DFT-r2SCAN gives half-Heusler LiCdSb an incompressibility of 42 GPa.